r²SCAN+rVV10 predicts that wurtzite-structure AlN with an overall cation-site Y fraction of 16.7% and the dopants placed only in every other basal plane (stress-free, Al40Y8N48 cell, single domain) (remark: not checked against measurements) has an elastic constant C11 of 314 GPa, an elastic constant C12 of 134 GPa, an elastic constant C13 of 117 GPa, an elastic constant C33 of 302 GPa and an elastic constant C44 of 88 GPa.
r2SCAN predicts that wurtzite AlN with Mg on 16.7% of the cation sites and Hf on 16.7% of the cation sites ((0001) film at +2% biaxial strain, one quasi-random Al32Mg8Hf8N48 cell, single domain) (remark: not checked against measurements) has an elastic constant C11 of 291 GPa, an elastic constant C12 of 121 GPa, an elastic constant C13 of 118 GPa, an elastic constant C33 of 181 GPa and an elastic constant C44 of 112 GPa.
LDA predicts that wurtzite GaN co-doped with Mg (8.33% of cation sites) and Si (8.33% of cation sites) (stress-free, one quasi-random Ga40Mg4Si4N48 cell, single domain) (remark: not checked against measurements) has an elastic constant C11 of 353 GPa, an elastic constant C12 of 135 GPa, an elastic constant C13 of 101 GPa, an elastic constant C33 of 384 GPa and an elastic constant C44 of 93 GPa.
LDA gives wurtzite GaN co-doped with Zn (16.7% of cation sites) and Zr (16.7% of cation sites) ((0001) film at 0% biaxial strain, one quasi-random Ga32Zn8Zr8N48 cell, single domain) (remark: not checked against measurements) an elastic constant C11 of 295 GPa, an elastic constant C12 of 141 GPa, an elastic constant C13 of 121 GPa, an elastic constant C33 of 269 GPa and an elastic constant C44 of 74 GPa.